[HSE06] Ga₅CuCo₄(110) surface (P4/mmm, no. 123), thickness t = 6.0 Å (remark: doubtful): workfunction = 4.32 eV
[r2SCAN+SOC] Ag₄GeSb₃Te₈ (R3̄m, no. 166), neutral Ge-on-Te antisite (next to 3 Ag and 3 Sb), simulation box of 32 atoms: electronic density of states near the Fermi level (within about 0.4 eV) = 0.339 states/eV per atom
[PBEsol] A15 W (remark: doubtful: the average over energy may be far from the value at the Fermi level itself, and can even change the other way): electronic density of states near the Fermi level (within about 0.4 eV) = 0.428 states/eV per atom
[HSE06] ScY₂Ge₂(100) surface (P4/mbm, no. 127), thickness t = 10.9 Å (remark: doubtful: it includes the strain energy of another functional's geometry): specific surface energy = 1.55 J m-2
[r²SCAN] TiSi2-type TiGe₂(110) surface, thickness t = 8.6 Å: calculated electronic band gap = 0.00 eV [lab value: bulk TiGe2 (Fddd): band gap = 0 eV (metallic, no gap)]
[WC] Nb₄Ti(100) surface (C2/m, no. 12), thickness t = 6.7 Å: workfunction = 3.79 eV
[r2SCAN+SOC] ordered Hf₀.₅Ti₀.₅Ni₂ (F4̄3m, no. 216), neutral Hf-on-Ti antisite, simulation box of 24 atoms: electronic density of states near the Fermi level (within about 0.4 eV) = 0.917 states/eV per atom
[HSE06] HgAg₂SiSe₃Te(010) surface (Cm, no. 8), thickness t = 16.7 Å: electron affinity = 4.63 eV
[r2SCAN-L] Mo₃Ti (P2₁/m, no. 11) (remark: doubtful: it includes the strain energy of another functional's geometry): E_f = -0.14 eV atom⁻¹
[PET-OMat-S (machine-learned potential)] MgBeSe2 (Cm), neutral Se vacancy (next to 2 Be), 48-atom cell, from the pure elements: ΔEf = 3.91 eV
[HSE06] AlLiSe₂(010) surface (Pna2₁, no. 33), thickness t = 16.5 Å: electron affinity = 2.85 eV
[HSE06] Y6MoO12 (R-3), Ti substituting for Y, 1 in 12 (remark: doubtful: differences from other cells or methods may come from unequal k-meshes, smearings or other settings): maximum spin magnetic moment on a single atom = 0.577 μ_B
[PBEsol+DMFT] Ir₈Fe₃ (C2/m, no. 12): largest persistent d-electron local moment in the paramagnet = 1.174 μ_B, maximum short-time (τ = 0) d-shell moment = 2.149 μ_B, ratio of the quasiparticle effective mass to the band mass = 1.796
[HSE06] Cu₄Y₄O₄Se₃S (I4mm, no. 107): theoretical density = 6.046 g/cm³, mean NN distance = 2.336 Å, unit-cell edge length a = 5.462 Å, c = 17.36 Å, average distance from Se to its 4 nearest neighbors = 2.520 Å, average distance from S to its 4 nearest neighbors = 2.404 Å
[r²SCAN] Ru₃CoNi₂Si₄ (P2/m, no. 10): electronic density of states near the Fermi level (within about 0.4 eV) = 0.645 states/eV per atom
[AM05] In7P4As3 (R3m), Sn substituting for In (site 1 of 7), 1 in 21: calculated energy of the lowest unoccupied state relative to the highest occupied state = 0.000 eV
[r²SCAN] Y₆Si₂SbTe₃ (P1̄, no. 2), Ga-on-Si substitution, 1 of 6 replaced: electronic density of states near the Fermi level (within about 0.4 eV) = 0.227 states/eV per atom
[HSE06] FeCo5Ni12 (Cmmm) (remark: doubtful: it includes the strain energy of another functional's geometry): E_f = -0.12 eV atom⁻¹
[mBEEF] MnCl₄ (P2/c, no. 13), neutral Cl vacancy (1-fold site), simulation box of 30 atoms: net spin magnetization integrated over the cell = 19 μ_B, maximum spin magnetic moment on a single atom = 3.753 μ_B
[r²SCAN] ordered PbS₀.₂Se₀.₄Te₀.₄ (Imm2, no. 44) (remark: doubtful): effective mass of electrons = 0.18 m_0
[HSE06] Sr₅BaS₂Te₂Se₂ (Pm, no. 6): calculated electronic band gap = 2.65 eV
[HSE06+D3(BJ)] Pt2PdSe6 (P-31m): volume = 18.9 A^3/atom
[LDA] ordered Sc₃In₀.₅Ga₀.₅ (P4/mmm, no. 123), Si-on-Ga substitution, 1 of 4 replaced (remark: doubtful: it includes the strain energy of another functional's geometry): ΔE_sub = -0.41 eV
[LDA+U] CuAsO₂ (P1̄, no. 2), 2D form, number of layers: 1: harmonic average of the effective mass of holes over crystal directions = 0.859 m_0